DFT results

We ran hybrid DFT (HSE06) on Ga on the Si site (Ga_Si) (9-fold site) in LaNi6Si4 [P-6m2] (1/12 substitution) and found that its density of states N(E) averaged over approximately EF ± 0.4 eV is 0.410 states/eV per atom.
When Ti2V2N [P4/mmm] is calculated with HISS, the density of states N(E) averaged over approximately EF ± 0.4 eV is 0.469 states/eV per atom.
We ran HSE12 on Ag substituting for Fe in L12 Fe3Ga [Pm-3m] (1 in 24) (remark: doubtful: the cells may differ in a second way, such as a distortion that only some of them made, so their differences needn't come from the stated change) and found that its density of states N(E) averaged over approximately EF ± 0.4 eV is 0.302 states/eV per atom, its spin polarization P close to the Fermi level is -19.68 %, its total magnetic moment per cell is 67.91 μ_B and its largest atomic spin magnetic moment is 3.269 μ_B.
We ran vdW-DF on Ca on the vanadium site (Ca_V) in magnesiocoulsonite (MgV2O4) (Ca doping level: 12.5%) (remark: not the ground state) and found that its density of states N(E) averaged over approximately EF ± 0.4 eV is 0.520 states/eV per atom, its spin polarization P close to the Fermi level is 96.53 %, its total magnetic moment per cell is 13 μ_B and its largest atomic spin magnetic moment is 1.767 μ_B.